Simulation summary

rev-vdW-DF2//r2SCAN+rVV10 gives acetic acid adsorbed on amorphous HfO2 with 6.7 OH/nm² (1.19 nm² periodic slab model) (remark: not checked against measurements; one patch of a glass that a learned potential made) a molecular adsorption energy (negative if bound) of -1.14 eV. DFT (r2SCAN) predicts that the embedded four-layer slab with hexagonal stacking on (111) in CdTe (cadmium telluride) (F-43m, cubic) (upper and lower faces combined) (remark: not checked against measurements) has a fault energy of 18.7 mJ/m² and a fault energy before relaxation of 19.0 mJ/m².